{"compound": "LiAl3In2S4Se4", "space_group": "P-4, tetragonal", "method": "r2SCAN", "cell volume per atom [Å³/atom]": 24}